Within r2SCAN on HSE06 geometries, a La substitutional on Zr in monoclinic zirconium oxide (charge 0, spin 1/2, about C1 symmetry, nucleus: Zr with 7 O at 2.03 to 2.33 Å, 3.93 Å from the atom with the most spin) (remark: a lower, rearranged state exists; the isotropic part lacks core polarization; in a test radical the isotropic part was over 25% off the all-electron value) is found to have a ⁹¹Zr dipolar hyperfine term T (A∥ = a_iso + 2T) of -3.90 MHz.